Computed values

Task: estimate the r2SCAN result for ZrAuInCl6 (P3m1) (remark: doubtful: the cell and its end members may not have kept one structure).
Answer: mixing enthalpy with respect to P-3m1 In2ZrCl6 and P-3m1 Au2ZrCl6 -1.220 meV atom⁻¹

Task: estimate the r2SCAN result for B2PSb (R3m) (+4.5% biaxial strain in the (0001) plane, other dimensions held).
Answer: energy relative to the unstrained structure 55.82 meV atom⁻¹ and average in-plane normal stress (+ tensile, − compressive) 12.16 GPa